Computed values

| Formula | Method | Remark | Activation energy relative to the separately adsorbed reactants [eV] |
|---|---|---|---|
| the reaction TiCpCl3* + SiI3* → TiCpCl2* + SiClI3* on Si-terminated C49-TiSi2(021) (axes a < c < b) | RPBE//rev-vdW-DF2 | an adsorbed state has a lower form, perhaps behind a barrier; the surface itself rearranges; an adsorbate has partly split; only an estimate, as no saddle converged; further bonds break past the saddle | 0.74 |
| reaction SiCH3* + H* → CH4* + Si* on Mo/Si-terminated tetragonal MoSi2(110) | rev-vdW-DF2 | this method missed its lab check | 2.27 |